DFT results

formula & space group & system & method & remark & result \\
\hline
C54 TiSi2 & Fddd & Au migration by the vacancy mechanism, path: the lowest for long-range travel along one line, on Ti's site, paired with a vacancy of Ti & r²SCAN & a rival form or path lies close; not checked against measurements & lowest eigenvalue of the saddle-point elastic dipole tensor relative to the orientation-averaged ground state (positive for lattice expansion) 0.4 eV; ΔP_2 (ΔP_1 ≤ ΔP_2 ≤ ΔP_3), principal values of the saddle-point elastic dipole minus the orientation-averaged ground-state dipole, positive = expansive 6.6 eV; ΔP_max, largest principal elastic dipole of the transition state after subtracting the orientation-averaged ground-state dipole (positive for dilatation of the crystal) 18.2 eV \\
e + IrClBr₂ → Br + IrClBr+ + 2e (dissociative ionization, gas phase) & - & - & PBE0-D3(BJ)//ωB97X-D3(BJ) & not checked against measurements; a ground state's spin is unsure & minimum energy thermochemically required for the reaction at 0 K 11.74 eV \\
α-cristobalite SiO2(101) with 4.9 single silanols per nm² & - & C atom (in CH3; bonded to 3 H, and to O of the surface) of reacted CH2 (turned into CH3 (with H from the slab, on O)), coverage 0.61 per nm² & PBEsol ΔSCF on r²SCAN+rVV10 geometries & its lab check passed, but had no case like this; other products may be lower & C 1s XPS binding energy referred to the vacuum level of the surface before adsorption and calibrated to a single measured peak 292.27 eV \\
Si(001)–SiO₂ interface model 3 & - & O atom (bonded to 2 Si at 1.65 to 1.66 Å with an angle of 156°; 1.9 Å from the defect's centre; at the interface) at a Si vacancy (charge 0; 0.6 Å into the Si from the interface) in a stack & PBEsol ΔSCF on HSE06 geometries & atoms' shifts narrowly missed their lab check; one small model of the interface; includes a wider rearrangement of the stack; atoms move off their sites & O 1s XPS peak shift toward higher binding energy from the average position inside the amorphous SiO₂ before the defect is introduced -1.07 eV; initial-state contribution to the O 1s core-level shift relative to the mean line position inside defect-free amorphous SiO₂ 0.24 eV; screening contribution to the O 1s binding-energy shift with respect to the average inside the a-SiO₂ without the defect -1.31 eV \\
pristine rhodium (111) substrate & - & Hf atom (in C6H18HfN3; bonded to 3 N, and to 3 Rh of the surface) of the adsorbed product of the step Hf(NMe2)4 → Hf(NMe2)3* + NMe2*, coverage 1.01 per nm² & RPBE ΔSCF on r²SCAN+rVV10 geometries & not checked against measurements; the product may have lower forms; less sure for a transition metal in a compound & core-level Hf 4f7/2 binding-energy shift (relative to Hf bonded to 4 N in gaseous Hf(NMe2)4, after adding the adsorbate-free surface's work function) -0.16 eV \\
bare Co(0001) & - & ordered monolayer of the phosphonic acid C12H27O3P (R-PO(OH)2 → RPO3H* + ½ H2, R = dodecyl), 3.17 molecules per nm², 1 per cell & optB88-vdW on rev-vdW-DF2 geometries & not checked against measurements; uncertain by about 0.2 μB & adsorption-induced change in the spin magnetic moment of the ferromagnetic slab 0.1 μB per molecule \\
silicon-I & - & interstitial rhenium, charge 0, spin 1/2, about D2 symmetry, nucleus: Si with 4 Si at 2.35 to 2.39 Å and 1 Re at 2.72 Å, 2.72 Å from the atom with the most spin, mean of 2 alike, the lower in isotropic coupling's size of 2 such & r²SCAN on HSE06 geometries & sensitive to the k-mesh; rough, as it's sensitive to the k-mesh; the isotropic part lacks core polarization & isotropic HFCC of ²⁹Si 10.4 MHz; anisotropic ²⁹Si hyperfine constant b (A∥ = a + 2b) -0.50 MHz \\
Al_4 cluster adsorbed on Ir(111) & - & unreacted with the surface & r²SCAN+rVV10 & this method missed its lab check & energy of the heaped or upright form less the flat-lying form 1.77 eV \\